rev-vdW-DF2 predicts that Ti(CH$_{2}$) adsorbed on the Si/Ti-terminated Ti$_{5}$Si$_{3}$(0001) surface (remark: the program warned about an electronic state) has a shortest Ti_ads–Ti_surf distance of 2.52 Å, a shortest interfacial Ti–Si bond, adsorbate Ti to surface Si of 2.53 Å, a shortest interfacial C–Si bond, adsorbate C to surface Si of 1.95 Å, a shortest interfacial C–Ti bond, adsorbate C to surface Ti of 2.22 Å, a shortest interfacial H–Ti bond, adsorbate H to surface Ti of 1.99 Å and an internal Ti-C bond length of the adsorbate of 2.26 Å.